sphalerite-type cadmium telluride, point defect $\mathrm{S_{Te}}$, with the pure elements as reservoirs | rev-vdW-DF2 with HSE06 band edges (remark: not checked against measurements) | defect formation energy with E$_F$ halfway between the VBM and CBM -0.42 eV | thermodynamically stable charge state at E$_F$ = E$_{VBM}$ + E$_g$/2 0.00 e
cubic gallium aluminum arsenide (Ga$_7$AlAs$_8$) (F$\bar{4}$3m), point defect $\mathrm{La_{Al}}$, an ordered alloy, with the pure elements as reservoirs | rev-vdW-DF2 with HSE06 band edges (remark: not converged with the cell's size; not checked against measurements) | defect formation energy with E$_F$ halfway between the VBM and CBM 0.72 eV | thermodynamically stable charge state at E$_F$ = E$_{VBM}$ + E$_g$/2 0.00 e
triclinic Ge$_4$SeS$_3$ (P$\bar{1}$), point defect $\mathrm{Br_{Se}}$, an ordered alloy, with the pure elements as reservoirs | HSE06 (remark: not checked against measurements) | defect formation energy with E$_F$ halfway between the VBM and CBM 0.41 eV | thermodynamically stable charge state at E$_F$ = E$_{VBM}$ + E$_g$/2 1 e | formation energy (charge +1, Fermi level at VBM) -0.41 eV | formation energy (charge -1, Fermi level at VBM) 2.56 eV
C-type dysprosia, point defect $\mathrm{Sc_{Dy}}$, on the 8a site with 6 O neighbours at a mean 2.28 Å, with the pure elements as reservoirs | r2SCAN with HSE06 band edges (remark: the guest's 4f shell is frozen; not checked against measurements) | defect formation energy with E$_F$ halfway between the VBM and CBM 0.14 eV | thermodynamically stable charge state at E$_F$ = E$_{VBM}$ + E$_g$/2 0.00 e
orthorhombic GeAsSe (Pnna), point defect $\mathrm{O_{i}}$, with the pure elements as reservoirs | HSE06 (remark: a lower state may be missing; not checked against measurements) | defect formation energy with E$_F$ halfway between the VBM and CBM -0.89 eV | formation energy (charge 0, Fermi level at VBM) -0.89 eV
cubic indium aluminum phosphide (InAl$_3$P$_4$) (P$\bar{4}$3m), point defect $\mathrm{Mo_{i}}$, an ordered alloy, with the pure elements as reservoirs | r2SCAN with HSE06 band edges (remark: a lower state may be missing; not checked against measurements) | defect formation energy with E$_F$ halfway between the VBM and CBM 3.11 eV | thermodynamically stable charge state at E$_F$ = E$_{VBM}$ + E$_g$/2 1 e
rutile germania (P4$_2$/mnm), point defect $\mathrm{Si_{O}}$, with the pure elements as reservoirs | rev-vdW-DF2 with HSE06 band edges (remark: an unsure finite-size correction; not checked against measurements) | defect formation energy with E$_F$ halfway between the VBM and CBM 3.45 eV | thermodynamically stable charge state at E$_F$ = E$_{VBM}$ + E$_g$/2 4 e
cubic lanthana (Ia$\bar{3}$), point defect $\mathrm{Ti_{i}}$, with the pure elements as reservoirs | HSE06 (remark: a lower state may be missing; a hybrid suits this metal reservoir poorly; not checked against measurements) | defect formation energy with E$_F$ halfway between the VBM and CBM -2.38 eV | thermodynamically stable charge state at E$_F$ = E$_{VBM}$ + E$_g$/2 4 e | formation energy (charge +4, Fermi level at VBM) -12.27 eV | formation energy (charge +3, Fermi level at VBM) -9.21 eV | formation energy (charge +2, Fermi level at VBM) -5.67 eV | formation energy (charge +1, Fermi level at VBM) -1.74 eV
GaAl3P4 (P-43m), As on P's site, an ordered alloy, with the pure elements as reservoirs | rev-vdW-DF2 with HSE06 band edges (remark: not checked against measurements) | defect formation energy with E$_F$ halfway between the VBM and CBM 0.30 eV | thermodynamically stable charge state at E$_F$ = E$_{VBM}$ + E$_g$/2 0.00 e
rock-salt PbS, Er on Pb's site, with the pure elements as reservoirs | rev-vdW-DF2 with HSE06 band edges (remark: the guest's 4f shell is frozen; not checked against measurements) | defect formation energy with E$_F$ halfway between the VBM and CBM -3.74 eV | thermodynamically stable charge state at E$_F$ = E$_{VBM}$ + E$_g$/2 1 e
1T-HfS2 (P-3m1), Ti on Hf's site, with the pure elements as reservoirs | rev-vdW-DF2 with HSE06 band edges (remark: not checked against measurements) | defect formation energy with E$_F$ halfway between the VBM and CBM 0.87 eV | thermodynamically stable charge state at E$_F$ = E$_{VBM}$ + E$_g$/2 0.00 e
tellurobismuthite (bismuth(III) telluride), point defect $\mathrm{Mg_{i}}$, with the pure elements as reservoirs | r2SCAN+rVV10 with HSE06 band edges (remark: a lower state may be missing; not checked against measurements) | defect formation energy with E$_F$ halfway between the VBM and CBM -1.11 eV | thermodynamically stable charge state at E$_F$ = E$_{VBM}$ + E$_g$/2 2 e
normal spinel magnesium aluminum oxide, point defect $\mathrm{Ru_{i}}$, with the pure elements as reservoirs | r2SCAN with HSE06 band edges (remark: a lower state may be missing; not checked against measurements) | defect formation energy with E$_F$ halfway between the VBM and CBM 7.18 eV | thermodynamically stable charge state at E$_F$ = E$_{VBM}$ + E$_g$/2 2 e
cubic Sc2O3 (Ia-3), Li on Sc's site, on the 8a site with 6 O neighbours at a mean 2.12 Å, with the pure elements as reservoirs | HSE06 (remark: a hybrid suits this metal reservoir poorly; not checked against measurements) | defect formation energy with E$_F$ halfway between the VBM and CBM 5.94 eV | thermodynamically stable charge state at E$_F$ = E$_{VBM}$ + E$_g$/2 -2 e | formation energy (charge +3, Fermi level at VBM) 6.71 eV | formation energy (charge +2, Fermi level at VBM) 7.01 eV | formation energy (charge -2, Fermi level at VBM) 11.65 eV
zincblende gallium(III) phosphide (F$\bar{4}$3m), point defect $\mathrm{K_{i}}$, with the pure elements as reservoirs | rev-vdW-DF2 with HSE06 band edges (remark: a lower state may be missing; not checked against measurements) | defect formation energy with E$_F$ halfway between the VBM and CBM 3.46 eV | thermodynamically stable charge state at E$_F$ = E$_{VBM}$ + E$_g$/2 1 e
cubic magnesium cadmium telluride (Mg$_3$CdTe$_4$) (P$\bar{4}$3m), point defect $\mathrm{Al_{Mg}}$, an ordered alloy, with the pure elements as reservoirs | r2SCAN+rVV10 with HSE06 band edges (remark: not checked against measurements) | defect formation energy with E$_F$ halfway between the VBM and CBM 1.10 eV | thermodynamically stable charge state at E$_F$ = E$_{VBM}$ + E$_g$/2 1 e
ceria (CeO2) (Fm-3m), Bi incorporated on the Ce sublattice, Δμ_i = 0 for all elements, relative to the elemental phases | r2SCAN with HSE06 band edges (remark: not checked against measurements) | defect formation energy with E$_F$ halfway between the VBM and CBM 8.32 eV | thermodynamically stable charge state at E$_F$ = E$_{VBM}$ + E$_g$/2 -1 e
monoclinic BiSbTe$_3$ (P2/m), point defect $\mathrm{Fe_{Bi}}$, an ordered alloy, with the pure elements as reservoirs | r2SCAN+rVV10 with HSE06 band edges (remark: an unsure finite-size correction; not checked against measurements) | defect formation energy with E$_F$ halfway between the VBM and CBM 0.97 eV | thermodynamically stable charge state at E$_F$ = E$_{VBM}$ + E$_g$/2 -1 e
anosovite-type tantalum(V) nitride, point defect $\mathrm{Co_{Ta}}$, on the 4c site with 6 N neighbours at a mean 2.08 Å, with the pure elements as reservoirs | r2SCAN with HSE06 band edges (remark: not checked against measurements) | defect formation energy with E$_F$ halfway between the VBM and CBM 6.25 eV | thermodynamically stable charge state at E$_F$ = E$_{VBM}$ + E$_g$/2 2 e
tetragonal indium aluminum phosphide (InAlP$_2$) (P$\bar{4}$m2), point defect $\mathrm{Co_{i}}$, with the pure elements as reservoirs | HSE06 (remark: a lower state may be missing; a hybrid suits this metal reservoir poorly; not checked against measurements) | defect formation energy with E$_F$ halfway between the VBM and CBM 1.04 eV | thermodynamically stable charge state at E$_F$ = E$_{VBM}$ + E$_g$/2 1 e | formation energy (charge +2, Fermi level at VBM) -0.44 eV | formation energy (charge +1, Fermi level at VBM) -0.09 eV | formation energy (charge 0, Fermi level at VBM) 1.81 eV
stibnite antimony sulfide, point defect $\mathrm{Mg_{Sb}}$, on the 4c site with 6 S neighbours at a mean 2.84 Å, with the pure elements as reservoirs | rev-vdW-DF2 with HSE06 band edges (remark: not checked against measurements) | defect formation energy with E$_F$ halfway between the VBM and CBM -1.88 eV | thermodynamically stable charge state at E$_F$ = E$_{VBM}$ + E$_g$/2 -1 e
cubic cadmium sulphide (F$\bar{4}$3m), point defect $\mathrm{Se_{S}}$, with the pure elements as reservoirs | r2SCAN with HSE06 band edges (remark: not checked against measurements) | defect formation energy with E$_F$ halfway between the VBM and CBM 0.12 eV | thermodynamically stable charge state at E$_F$ = E$_{VBM}$ + E$_g$/2 0.00 e
tetragonal PTO (P4mm), point defect $\mathrm{Ca_{Ti}}$, with the pure elements as reservoirs | r2SCAN with HSE06 band edges (remark: not converged with the cell's size; not checked against measurements) | defect formation energy with E$_F$ halfway between the VBM and CBM 2.54 eV | thermodynamically stable charge state at E$_F$ = E$_{VBM}$ + E$_g$/2 -2 e
rutile TiO2 (P42/mnm), Co on Ti's site, with the pure elements as reservoirs | r2SCAN with HSE06 band edges (remark: not checked against measurements) | defect formation energy with E$_F$ halfway between the VBM and CBM 6.73 eV | thermodynamically stable charge state at E$_F$ = E$_{VBM}$ + E$_g$/2 -1 e